Simulation summary

Task: estimate the PBE+U result for Co5TlF12 in Cmmm, orthorhombic.
Answer: magnetic moment 0.14 μB/atom

Task: estimate the LDA result for C14H10Br4FeS9 in P-1, triclinic (at 4 GPa).
Answer: magnetic moment 0.13 μB/atom

Task: estimate the HSE result for NiO (nickel oxide) in R-3m, rhombohedral (uniaxial ε_[1-100] = +1.5%, ε⊥ = 0).
Answer: magnetic moment 0.00 μB/atom

Q: What does r²SCAN give for Ta3FeCo7Sn in R3m, rhombohedral?
A: The magnetic moment is 0.91 μB/atom.

Q: What does SOGGA give for VAg5 in P2/m, monoclinic?
A: The magnetic moment is 0.00 μB/atom.

Task: estimate the vdW-DF result for Ca4Co3Ir3Pb2 in R-3m, rhombohedral.
Answer: magnetic moment 0.31 μB/atom

Q: What does r²SCAN give for MgMnSe2 in P-4m2, tetragonal (at 3 GPa)?
A: The magnetic moment is 1.25 μB/atom.

Q: What does HISS give for MnNi2Al4 in R-3m, rhombohedral?
A: The magnetic moment is 0.53 μB/atom.